First-principles data

Calculations on InGaAl2O6 (R3) (-2.4% biaxial strain in the (10-10) plane) with LDA yield a mean electron effective mass of 0.33 m_e.
With PBE+D3(BJ), we obtain for AlGaInP3 (Cc, No. 9) a mean electron effective mass of 0.12 m_e.
With LDA, we obtain for GaInBa2O4F2 (I4/mmm, No. 139) a mean electron effective mass of 0.27 m_e.
Calculations on WMoS4 (R3m) with GFN1-xTB (tight binding) (remark: doubtful: it relaxed to a cell whose proportions differ from the given one's by over 8%) yield a mean electron effective mass of 0.86 m_e.
With GGA-PBE, we obtain for CsScOS (Pmm2) (remark: doubtful) a mean electron effective mass of 0.52 m_e.
With GFN1-xTB (tight binding), we obtain for AlB5N6 (R32) (-1% biaxial strain in the (0001) plane) a mean electron effective mass of 1.22 m_e.
With PBE+D3, we obtain for AlGaIn2O6 (P-6m2, No. 187) a mean electron effective mass of 0.22 m_e.
With GGA-PBE, we obtain for MgZnSi2O6 (R3) a mean electron effective mass of 0.39 m_e.
Calculations on TiCa6O8 (Fm-3m, No. 225) with GGA-PBEsol yield a mean electron effective mass of 1.30 m_e.
With LDA, we obtain for ZnCd2MgS4 (Pm, No. 6) (-1.2% biaxial strain in the (001) plane) a mean electron effective mass of 0.16 m_e.
With AM05, we obtain for Ga2BN3 (R3, No. 146) a mean electron effective mass of 0.32 m_e.
With LDA, we obtain for α-cristobalite GaPO4 (+1.6% uniaxial strain along [010], other dimensions held) a mean electron effective mass of 0.55 m_e.
Calculations on WSnNa6O8 (P2, No. 3) (-1.2% biaxial strain in the (001) plane) with GGA-PBEsol (remark: doubtful) yield a mean electron effective mass of 1.14 m_e.
Calculations on Ti2N2O (Cmc2_1, No. 36) (+1% uniaxial strain along [100]) with GGA-PBEsol (remark: doubtful: the k-points may have missed a band edge, or a crossing of bands) yield a mean electron effective mass of 0.94 m_e.
Calculations on spinel Al2CdO4 with LAK yield a mean electron effective mass of 0.34 m_e.
With LDA, we obtain for NbAlPb2O6 (Pmm2, No. 25) (+0.75% biaxial strain in the (001) plane) (remark: doubtful) a mean electron effective mass of 0.59 m_e.
With PBE+U, we obtain for Zr2ScKO6 (I-42m, No. 121) (remark: doubtful) a mean electron effective mass of 2.29 m_e.
With GGA-PBE, we obtain for Mg2Pb4S5Se (P3m1) (on the lattice of Mg2Cd4S5Se) a mean electron effective mass of 0.88 m_e.
Calculations on HfLu4O4Se4 (C2/m, No. 12) with GGA-PBE yield a mean electron effective mass of 0.33 m_e.
With r²SCAN, we obtain for ordered Hf0.5Ti0.5O2 (C2/m, No. 12) a mean electron effective mass of 0.90 m_e.
With GGA-PBEsol, we obtain for MgZn4O5 (I-4m2) a mean electron effective mass of 0.18 m_e.
With revPBE, we obtain for Mg4GeSiO8 (P3m1, No. 156) a mean electron effective mass of 0.41 m_e.
With rev-vdW-DF2, we obtain for PbSn7O8 (Cm, No. 8) a mean electron effective mass of 0.37 m_e.
With PBE+D3(BJ), we obtain for chalcostibite CuSbS2 (-0.8% biaxial strain in the (001) plane) a mean electron effective mass of 0.69 m_e.
Calculations on TiSiO4 (P-42_1m, No. 113) with GGA-PBEsol yield a mean electron effective mass of 2.08 m_e.
Calculations on Ti5Pt5Ge3Si2 (R3m) (+2.4% biaxial strain in the (0001) plane) with GGA-PBEsol yield a mean electron effective mass of 0.57 m_e.
With r²SCAN, we obtain for Ag6AsPS6 (R3, No. 146) a mean electron effective mass of 0.47 m_e.
Calculations on orthorhombic ZnGeN2 (Pna2_1, No. 33) (-3% biaxial strain in the (001) plane) with GGA-PBE yield a mean electron effective mass of 0.19 m_e.
With GGA-PBEsol, we obtain for weberite-type TaY3O7 (C222_1, No. 20) (+1% uniaxial strain along [010]) a mean electron effective mass of 1.09 m_e.
Calculations on MnLi8O6 (R-3, No. 148) (at 2.5 GPa) with r²SCAN yield a mean electron effective mass of 3.05 m_e.
Calculations on AgLiGeS3 (P2_1, No. 4) with PBE+D3(BJ) yield a mean electron effective mass of 0.33 m_e.
With SCAN, we obtain for MnO (R-3m) a mean electron effective mass of 0.33 m_e.